Relaxed structures from a DFT study of these cases:
- a Ge dangling bond (backed by three O) with added F near the interface of GeO2 on Ge(110)
- a Ge dangling bond (backed by three O) near the interface of GeO2 on Ge(110)

They can include metastable forms and reference structures, such as a clean host or a free molecule. Learned potentials proposed many of the starting structures, and made any amorphous part.

A periodic cell (FGe127H4O71, charge -1), relaxed in HSE06:
203
Lattice="11.3532 0 0 0 12.0419 0 -0.2367 0.3268 27.2834" pbc="T T T"
Ge 2.8 2.068 0.698
Ge 8.494 6.107 0.741
Ge 1.372 0.082 0.84
Ge 2.648 6.145 0.766
Ge 2.716 10.025 0.755
Ge 8.412 10.098 0.791
Ge 7.099 0.102 0.904
Ge 8.659 1.945 0.939
Ge 1.364 4.046 0.901
Ge 7.254 3.978 0.897
Ge 1.219 8.113 1.045
Ge 7.073 8.086 1.017
Ge 4.27 2.101 2.712
Ge 4.254 6.091 2.72
Ge 5.609 0.054 2.83
Ge 5.729 4.087 2.837
Ge 9.893 6.094 2.819
Ge 4.192 10.082 2.788
Ge 9.827 10.128 2.83
Ge 10.008 2.071 2.942
Ge 0.003 4.111 2.936
Ge 0.011 12.067 2.896
Ge 5.654 8.099 2.981
Ge 11.243 8.132 3.042
Ge 7.031 0.081 4.839
Ge 2.828 2.091 4.752
Ge 2.849 6.098 4.79
Ge 8.477 6.095 4.849
Ge 2.828 10.095 4.84
Ge 1.427 0.059 4.877
Ge 8.478 2.08 4.861
Ge 1.426 4.105 4.902
Ge 7.059 4.092 4.884
Ge 1.406 8.096 4.936
Ge 8.457 10.131 4.861
Ge 7.062 8.104 4.968
Ge 5.632 0.096 6.845
Ge 4.206 2.096 6.804
Ge 4.231 6.112 6.84
Ge 9.898 10.119 6.85
Ge -0.03 0.085 6.86
Ge 9.905 2.093 6.857
Ge -0.027 4.105 6.883
Ge 5.638 4.098 6.87
Ge 9.898 6.104 6.865
Ge -0.037 8.108 6.907
Ge 4.233 10.113 6.853
Ge 5.65 8.11 6.964
Ge 2.773 2.103 8.814
Ge 2.801 6.123 8.849
Ge 2.786 10.122 8.841
Ge 7.073 12.139 8.825
Ge 8.492 2.106 8.857
Ge 1.372 4.125 8.895
Ge 7.067 4.106 8.861
Ge 8.491 6.114 8.895
Ge 1.369 8.111 8.902
Ge 8.478 10.119 8.862
Ge 1.363 12.13 8.874
Ge 7.063 8.108 8.972
Ge 4.207 2.103 10.799
Ge 5.614 4.114 10.826
Ge 4.232 10.119 10.815
Ge 5.627 12.136 10.792
Ge 9.908 2.141 10.86
Ge -0.043 4.15 10.909
Ge 4.206 6.116 10.871
Ge -0.027 8.128 10.919
Ge 9.886 10.109 10.864
Ge -0.069 12.133 10.877
Ge 9.853 6.139 10.952
Ge 5.636 8.12 10.996
Ge 7.149 12.15 12.695
Ge 2.753 2.079 12.775
Ge 8.445 2.159 12.814
Ge 1.392 12.092 12.838
Ge 1.354 4.1 12.927
Ge 6.931 4.127 12.872
Ge 2.796 6.12 12.891
Ge 1.45 8.164 12.89
Ge 8.484 10.099 12.872
Ge 2.909 10.166 12.85
Ge 8.36 6.139 12.957
Ge 6.965 8.173 13.108
Ge 5.852 0.307 14.7
Ge 9.821 1.986 14.823
Ge 4.16 2.057 14.759
Ge 5.415 4.154 14.845
Ge -0.049 8.087 14.824
Ge -0.082 12.063 14.796
Ge 11.166 4.04 14.872
Ge 9.87 6.11 14.895
Ge 9.894 10.07 14.862
Ge 4.348 10.417 14.869
Ge 4.13 6.262 14.972
Ge 5.49 8.29 15.23
O 6.695 3.857 16.03
O 3.044 10.749 16.013
O 6.993 0.447 16.09
O 3.105 1.661 16.135
H 8.999 10.065 16.103
O 2.971 6.221 16.313
O 0.772 4.12 16.366
O 9.011 6.371 16.413
O 0.797 8.125 16.383
O 0.745 12.079 16.363
Ge 8.418 1.318 16.709
Ge 2.438 12.207 16.745
O 6.076 8.223 16.912
H 6.25 11.513 17.187
Ge 2.001 7.284 17.295
O 5.517 10.937 17.479
O 10.986 2.033 17.765
Ge 6.827 3.77 17.771
O 9.147 12.162 17.804
O 7.971 2.483 17.94
Ge 0.125 3.682 17.93
Ge 9.008 5.932 18.124
O 2.916 8.527 18.079
Ge 6.018 9.443 18.205
O 7.372 5.324 18.305
O 10.14 4.657 18.404
O 2.689 0.234 18.453
O 5.346 3.275 18.53
O 1.267 6.321 18.54
Ge 10.327 0.849 18.875
O 7.613 9.491 18.885
O 9.377 7.389 19.002
O 1.41 3.633 19.09
O 3.77 5.304 19.442
O 0.075 11.666 19.431
Ge 2.046 5.161 19.605
O 4.984 9.252 19.59
Ge 3.302 8.918 19.737
Ge 1.768 11.763 19.839
Ge 4.796 4.013 20.026
Ge 8.211 8.258 19.977
O 9.812 1.804 20.227
O 2.299 10.195 20.352
O 6.888 7.31 20.552
F 8.565 5.402 20.679
O 6.204 4.363 20.927
O 3.126 7.663 20.915
O 3.668 3.085 20.971
O 1.974 0.846 21.142
O 1.499 5.428 21.226
O 7.566 0.652 21.35
O 8.809 9.071 21.42
Ge 7.013 5.82 21.518
O 4.712 0.529 21.622
Ge 8.98 1.595 21.725
Ge 3.372 1.613 21.833
Ge 1.992 6.907 21.981
O 0.568 7.879 22.208
O 6.277 10.38 22.219
Ge 6.241 12.121 22.317
O 8.479 3.089 22.386
O 5.506 6.385 22.474
Ge 7.726 9.529 22.731
O 10.103 0.918 22.87
O 7.918 5.681 23.074
O 0.054 10.508 23.054
O 2.933 1.889 23.5
O 2.69 6.44 23.51
Ge 0.271 8.885 23.585
Ge 8.602 4.221 23.681
O 8.562 10.738 23.658
Ge 10.12 11.472 23.732
O 7.249 8.283 23.821
O 6.368 0.723 23.939
Ge 5.834 7.253 23.907
O 10.25 4.435 24.227
O 4.637 3.839 24.411
O 4.527 8.327 24.507
O 10.183 8.355 24.451
O 1.608 8.707 24.722
Ge 3.125 3.057 24.781
O 1.813 4.219 24.861
O 7.525 3.73 24.986
Ge 2.082 7.027 25.019
H 3.987 12.209 25.015
O 0.264 2.094 25.203
Ge 0.135 3.844 25.284
Ge 5.973 4.473 25.329
O 6.077 6.199 25.284
Ge 5.463 12.133 25.307
O 10.464 11.627 25.429
O 0.491 6.363 25.5
O 6.007 10.482 25.604
Ge 10.486 7.422 25.894
Ge 4.806 9.262 25.951
O 3.261 2.259 26.339
Ge 10.889 1.001 26.363
O 3.105 6.736 26.397
O 9.127 6.51 26.458
O 3.414 10.166 26.534
O 5.93 0.938 26.759
O 9.395 1.824 26.803
H 9.073 10.394 26.846
O 5.682 4.133 27.016
O -0.181 4.202 26.977
O 5.413 8.281 27.241
O 10.968 8.508 27.174

A periodic cell (FGe127H4O71, charge -1), relaxed in HSE06:
203
Lattice="11.3532 0 0 0 12.0419 0 -0.2367 0.3268 27.2834" pbc="T T T"
Ge 2.787 2.112 0.674
Ge 2.596 6.176 0.746
Ge 1.347 0.134 0.816
Ge 7.287 3.967 0.8
Ge 8.5 6.115 0.751
Ge 2.642 10.052 0.848
Ge 8.364 10.105 0.786
Ge 8.631 1.911 0.941
Ge 1.313 4.072 0.869
Ge 7.029 0.088 0.983
Ge 1.159 8.135 1.062
Ge 7.061 8.069 1.053
Ge 4.251 2.114 2.7
Ge 5.718 4.096 2.745
Ge 4.222 6.098 2.693
Ge 9.873 6.078 2.837
Ge 4.171 10.101 2.834
Ge 9.802 10.136 2.818
Ge 5.588 0.068 2.916
Ge 9.986 2.056 2.941
Ge -0.016 4.1 2.929
Ge 0.003 12.072 2.885
Ge 5.622 8.106 2.997
Ge 11.196 8.125 3.056
Ge 2.822 2.096 4.751
Ge 7.032 4.092 4.83
Ge 2.834 6.092 4.777
Ge 1.418 0.061 4.871
Ge 7.022 0.086 4.894
Ge 8.463 2.086 4.86
Ge 1.411 4.1 4.897
Ge 8.453 6.088 4.855
Ge 1.388 8.089 4.933
Ge 2.807 10.092 4.871
Ge 8.447 10.136 4.862
Ge 7.05 8.108 4.972
Ge 4.199 2.094 6.808
Ge 9.899 2.095 6.85
Ge 5.634 4.093 6.844
Ge 4.226 6.106 6.826
Ge 9.896 10.114 6.847
Ge -0.035 0.086 6.855
Ge 5.62 0.092 6.881
Ge -0.03 4.103 6.887
Ge 9.887 6.096 6.869
Ge -0.044 8.098 6.909
Ge 4.227 10.105 6.872
Ge 5.646 8.104 6.971
Ge 2.777 2.098 8.824
Ge 8.492 2.099 8.849
Ge 7.066 4.098 8.847
Ge 2.807 6.113 8.841
Ge 7.075 12.13 8.842
Ge 1.375 4.119 8.9
Ge 8.494 6.102 8.906
Ge 1.371 8.097 8.899
Ge 2.783 10.11 8.854
Ge 8.483 10.111 8.864
Ge 1.367 12.124 8.867
Ge 7.069 8.098 8.974
Ge 4.217 2.092 10.812
Ge 9.918 2.13 10.842
Ge 5.626 4.104 10.827
Ge 4.239 10.1 10.822
Ge 5.63 12.118 10.801
Ge -0.032 4.136 10.921
Ge 4.217 6.104 10.862
Ge -0.016 8.112 10.918
Ge 9.906 10.097 10.86
Ge -0.053 12.126 10.873
Ge 9.865 6.125 10.965
Ge 5.653 8.106 10.999
Ge 7.171 12.119 12.682
Ge 2.782 2.072 12.803
Ge 8.448 2.138 12.781
Ge 1.417 12.08 12.831
Ge 1.363 4.079 12.947
Ge 6.957 4.117 12.874
Ge 2.803 6.096 12.874
Ge 1.465 8.143 12.887
Ge 2.92 10.148 12.857
Ge 8.526 10.084 12.878
Ge 8.391 6.123 12.984
Ge 6.993 8.162 13.11
Ge 5.891 0.273 14.687
Ge 9.817 1.953 14.774
Ge 4.236 2.052 14.767
Ge -0.02 8.072 14.831
Ge -0.042 12.069 14.791
Ge 11.178 3.977 14.902
Ge 5.471 4.157 14.87
Ge 9.921 6.077 14.924
Ge 4.145 6.237 14.94
Ge 9.938 10.061 14.877
Ge 4.357 10.408 14.876
Ge 5.494 8.268 15.205
O 3.063 10.768 16.023
O 7.027 0.395 16.07
O 6.743 4.001 16.094
H 9.021 10.021 16.098
O 3.265 1.677 16.201
O 0.826 0.204 16.318
O 2.972 6.189 16.274
O 0.748 3.941 16.41
O 0.841 8.131 16.384
O 9.079 6.335 16.474
Ge 8.513 1.201 16.677
Ge 2.504 0.206 16.759
O 6.096 8.151 16.88
H 6.306 11.449 17.171
Ge 2.051 7.277 17.277
O 5.577 10.867 17.472
O 9.295 11.997 17.611
Ge 6.921 3.691 17.801
O 10.797 1.947 17.881
O 8.017 2.366 17.9
Ge 0.136 3.509 18
O 3.001 8.507 18.043
Ge 9.139 5.854 18.151
Ge 6.07 9.364 18.176
O 2.731 0.256 18.469
O 10.312 4.659 18.541
O 7.579 5.137 18.51
O 1.325 6.329 18.533
O 5.441 3.194 18.569
O 7.694 9.361 18.803
Ge 10.221 0.669 19.006
O 1.523 3.564 19.038
O 9.461 7.214 19.199
O 3.806 5.248 19.425
O 0.131 11.545 19.366
Ge 2.068 5.122 19.562
O 5.067 9.157 19.585
Ge 3.361 8.9 19.71
Ge 1.784 11.743 19.828
Ge 4.794 3.933 20.009
Ge 8.255 8.207 19.976
O 8.905 0.524 20.165
O 2.4 10.194 20.33
F 10.753 1.975 20.442
O 6.923 7.149 20.352
O 3.137 7.64 20.881
O 3.679 3.048 20.983
O 6.168 4.4 20.959
O 1.968 0.791 21.164
O 1.508 5.412 21.179
O 8.761 9.02 21.434
Ge 9.095 1.614 21.535
Ge 6.703 5.933 21.551
O 4.661 0.525 21.82
O 9.143 3.35 21.848
Ge 3.318 1.601 21.878
Ge 1.964 6.909 21.927
O 7.357 1.476 21.963
O 0.54 7.886 22.149
O 6.437 10.661 22.146
Ge 6.239 0.326 22.53
O 8.13 5.76 22.547
O 5.378 6.533 22.526
Ge 7.743 9.665 22.715
O 10.05 1.006 22.888
O 0.036 10.528 22.975
Ge 8.729 4.26 23.248
O 2.825 1.968 23.514
O 2.647 6.466 23.474
Ge 0.24 8.908 23.521
O 7.179 8.386 23.738
O 8.625 10.75 23.722
Ge 10.159 11.548 23.692
Ge 5.799 7.37 23.977
O 6.184 0.731 24.235
O 10.173 4.585 24.205
O 7.461 3.703 24.336
O 4.565 3.968 24.319
O 10.16 8.368 24.4
O 4.464 8.336 24.586
O 1.573 8.726 24.663
Ge 3.079 3.157 24.754
O 1.76 4.31 24.861
Ge 2.036 7.048 24.986
Ge 6.061 4.438 25.078
O 0.186 2.198 25.169
Ge 0.062 3.949 25.24
O 6.25 6.171 25.151
H 3.757 12.099 25.173
O 10.569 11.666 25.381
O 0.451 6.403 25.504
Ge 5.227 12.084 25.5
O 5.889 10.459 25.744
Ge 10.459 7.488 25.875
Ge 4.727 9.209 26.08
Ge 10.874 1.061 26.323
O 3.264 2.38 26.318
O 3.058 6.777 26.376
O 9.098 6.595 26.458
O 3.309 10.055 26.632
O 9.333 1.775 26.789
O 5.919 3.993 26.752
H 9.003 10.43 26.822
O 5.602 0.831 27.013
O 11.107 4.25 26.955
O 10.957 8.586 27.14
O 5.428 8.145 27.244
